DFT results

Mg3Mn4O7 [Immm], -3.6% biaxial strain in the (100) plane / DFT (PBEsol) / N(E) within ~0.4 eV of E_F: 0.313 states/eV per atom / near-E_F spin polarization: 6.42 % / max. atomic spin moment m_s: 4.039 μB / energy difference ΔE with respect to the unstrained lattice: 23.90 meV atom⁻¹ / average in-plane stress (tensile positive): -10.17 GPa
trigonal Al₂NP [#156] / r2SCAN+D3(BJ) / N(E) within ~0.4 eV of E_F: 0.119 states/eV per atom